Computed values

Task: estimate the r2SCAN result for monoclinic Li2V3GaO8 (P2/c).
Answer: net magnetic moment μ 0.29 Bohr magnetons per atom